Calculated properties

formula; symmetry; case; functional; remark; result
monoclinic hafnia; -; C_O-Sr_Hf, in its lowest form at each charge; DFT-HSE06; not checked against measurements; "change in defect formation energy at -1.5% volumetric strain under hydrostatic deformation, charge state -2, Fermi level at the VBM 338 meV; change in defect formation energy at +1.5% volumetric strain under hydrostatic deformation, charge state -2, Fermi level at the VBM -368 meV; strain-induced shift in formation energy under -2% in-plane biaxial strain on (001), q = -2, EF = E_VBM 676 meV; formation energy change ΔE_form at the VBM for defect charge -2 (uniaxial stress ∥ [100], -1% strain) 93 meV; formation energy change ΔE_form at the VBM for defect charge -2 (uniaxial stress ∥ [100], +1% strain) -120 meV"
lead(II) selenide; Fm3̄m, #225; brittle cleavage parallel to the (110) crystallographic plane, with a stepped cut in a cell of 6.18 × 8.74 Å; PBEsol on rescaled r2SCAN geometries; not checked against measurements; relaxed work of separation W_sep for the lowest-energy structure found with r2SCAN (both surfaces combined) 0.729 J/m²
α-quartz silicon dioxide; -; C_O-Naᵢ, charge 0, spin 1/2, about C1 symmetry, nucleus: O with 2 Si at 1.61 to 1.62 Å, 2.79 Å from the atom with the most spin; DFT-HSE06; -; "principal component of A(¹⁷O) with the smallest absolute value 0.86 MHz; principal component of A(¹⁷O) with the second-largest magnitude 0.91 MHz; principal component of A(¹⁷O) with the largest absolute value -13.9 MHz; core spin-polarisation contribution to A_iso(¹⁷O) 3.87 MHz"
N dangling bond (backed by two Ga and one Al) near the interface of SiO₂ on the polar faces of Al₀.₂₅Ga₀.₇₅N; -; 0.8 Å into the Al0.25Ga0.75N from interface 2, the N face, (000-1), of Al0.25Ga0.75N against SiO2, total charge 0, reaction: N-H + H′2 → N-H′ + HH′; RPBE + transition-state theory with a kT/h prefactor; "one path at one site in one model; not checked against measurements"; "log10 of the ZPE-corrected forward rate constant in s⁻¹ at 125 °C -16.8; log10 of the ZPE-corrected forward rate constant in s⁻¹ at 400 °C -4.4; base-10 logarithm of the reverse rate constant (s⁻¹) including zero-point energy at 125 °C -16.8; base-10 logarithm of the reverse rate constant (s⁻¹) including zero-point energy at 400 °C -4.4"